Crystal	System	Theory	Remark	Phonon thermal conductivity k_ph at 300 K for a Casimir length of 20 nm [W/m-K]	Phonon thermal conductivity k_ph at 300 K for a Casimir length of 100 nm [W/m-K]	Phonon thermal conductivity k_ph at 300 K for a Casimir length of 1000 nm [W/m-K]
4H-silicon carbide	In_C center, 4H polytype, hexagonal (h) C site, charge -1, no free-carrier scattering, 1e20 defects/cm³, averaged over directions	PBEsol (partly with r2SCAN force constants) + T-matrix and Boltzmann transport	the same calculation in r2SCAN missed its lab check on dopants that give free carriers; the defect's scattering is probably a little low; from a small supercell, whose images affect the defect strongly	22.7	45.6	72.0